Calculated properties

We ran r2SCAN on hexagonal ScAuZn (P-62m) and found that its imaginary part of the interband dielectric function at 0.5 eV is 53, its imaginary part of the interband dielectric function at 0.75 eV is 46, its imaginary part of the interband dielectric function at 1 eV is 28, its imaginary part of the interband dielectric function at 1.25 eV is 23, its imaginary part of the interband dielectric function at 1.5 eV is 22 and its imaginary part of the interband dielectric function at 2 eV is 25.
We ran r2SCAN on tetragonal YPd2Ag (P4/mmm) and found that its imaginary part of the interband dielectric function at 0.5 eV is 22, its imaginary part of the interband dielectric function at 0.75 eV is 30, its imaginary part of the interband dielectric function at 1 eV is 34, its imaginary part of the interband dielectric function at 1.25 eV is 35, its imaginary part of the interband dielectric function at 1.5 eV is 32 and its imaginary part of the interband dielectric function at 2 eV is 23.
We ran r2SCAN on monoclinic Pd5Sn (C2/m) and found that its imaginary part of the interband dielectric function at 0.5 eV is 77, its imaginary part of the interband dielectric function at 0.75 eV is 60, its imaginary part of the interband dielectric function at 1 eV is 43, its imaginary part of the interband dielectric function at 1.25 eV is 34, its imaginary part of the interband dielectric function at 1.5 eV is 26 and its imaginary part of the interband dielectric function at 2 eV is 18.
When CaAg2Ga2 (I4/mmm) is calculated with r2SCAN, the imaginary part of the interband dielectric function at 3 eV is 5.9 and the imaginary part of the interband dielectric function at 5 eV is 6.2.
We ran r2SCAN on orthorhombic Sc6AgAl5 (Cmmm) and found that its imaginary part of the interband dielectric function at 3 eV is 12 and its imaginary part of the interband dielectric function at 5 eV is 6.5.
We ran r2SCAN on cubic YScIrAg (F-43m) and found that its imaginary part of the interband dielectric function at 0.5 eV is 42, its imaginary part of the interband dielectric function at 0.75 eV is 49, its imaginary part of the interband dielectric function at 1 eV is 25, its imaginary part of the interband dielectric function at 1.25 eV is 12, its imaginary part of the interband dielectric function at 1.5 eV is 9.5 and its imaginary part of the interband dielectric function at 2 eV is 12.
We ran r2SCAN on Nb5VIr2 (P-4m2) and found that its imaginary part of the interband dielectric function at 3 eV is 20 and its imaginary part of the interband dielectric function at 5 eV is 14.
When Pd12Ga3Al (P4/mmm) is calculated with r2SCAN, the imaginary part of the interband dielectric function at 3 eV is 14 and the imaginary part of the interband dielectric function at 5 eV is 6.0.
We ran r2SCAN on rhombohedral AgTiS2 (R-3m) and found that its imaginary part of the interband dielectric function at 3 eV is 4.3 and its imaginary part of the interband dielectric function at 5 eV is 8.3.
We ran r2SCAN on rhombohedral W6Mo (R-3) and found that its imaginary part of the interband dielectric function at 0.5 eV is 22, its imaginary part of the interband dielectric function at 0.75 eV is 28, its imaginary part of the interband dielectric function at 1 eV is 21, its imaginary part of the interband dielectric function at 1.25 eV is 17, its imaginary part of the interband dielectric function at 1.5 eV is 19 and its imaginary part of the interband dielectric function at 2 eV is 26.
When monoclinic Ca2YScTe4 (P2/m) is calculated with r2SCAN+rVV10, the imaginary part of the interband dielectric function at 0.5 eV is 1.5, the imaginary part of the interband dielectric function at 0.75 eV is 1.3, the imaginary part of the interband dielectric function at 1 eV is 6.2, the imaginary part of the interband dielectric function at 1.25 eV is 4.7, the imaginary part of the interband dielectric function at 1.5 eV is 3.3 and the imaginary part of the interband dielectric function at 2 eV is 1.8.
We ran r2SCAN on tetragonal Mg3Pd12Zn (P4/mmm) and found that its imaginary part of the interband dielectric function at 0.5 eV is 84, its imaginary part of the interband dielectric function at 0.75 eV is 52, its imaginary part of the interband dielectric function at 1 eV is 24, its imaginary part of the interband dielectric function at 1.25 eV is 17, its imaginary part of the interband dielectric function at 1.5 eV is 17 and its imaginary part of the interband dielectric function at 2 eV is 17.